{"formula": "ordered Ge0.375Si0.625", "sg": "I-42m, No. 121", "case": "N substitutional on Ge (NGe) (site 1 of 2), substituted fraction x = 1/12", "xc": "r2SCAN meta-GGA", "substitution energy E_sub [eV]": 1.68}
{"formula": "AuNb3", "sg": "P4/mmm, No. 123", "case": "Cd substitutional on Au (CdAu), substituted fraction x = 1/8", "xc": "r2SCAN+SOC", "remark": "doubtful: it includes the strain energy of another functional's geometry", "substitution energy E_sub [eV]": 0.84}